First-principles data

[r²SCAN+rVV10] chalcopyrite CGSe, Au replacing Cu (Au_Cu), 1 in every 10 substituted (remark: doubtful: it includes the strain energy of another functional's geometry): substitution energy = 0.92 eV
[rVV10] Si2Te in Cmcm, sheet, 1 layer: cleavage energy = 0.43 J/m²
[DFT (PBEsol)] Ba3La2O6Sr in C2: volume = 18.4 Å³ per atom
[HSE06 hybrid DFT] AgAu6In2, slab cut parallel to the (100) plane, roughly 9 Å in thickness, outermost In sites occupied by Sn: density of states within about 0.2 eV of the Fermi level = 0.292 states/eV per atom
[r²SCAN+D3(BJ)-ATM] In2O6VZn in P1: largest spin moment on one atom = 0.804 μB
[r2SCAN meta-GGA] Mo3NbV(001) surface in Cmcm, 8.8 Å thick film: mean distance to the nearest neighbour = 2.615 Å, distance between the film's outermost nuclei = 6.793 Å, shortest distance between two atoms = 2.530 Å
[r²SCAN+SOC] Ag11CuSbSn3 in Pmm2, Cd replacing Ag (Cd_Ag) (site 6 of 6), 1 in every 22 substituted: density of states within about 0.4 eV of the Fermi level = 0.249 states/eV per atom
[BLYP+SOC] CeGa2(11-20) surface in P6/mmm, 6.3 Å thick film: magnetic moment = 0.34 μB per atom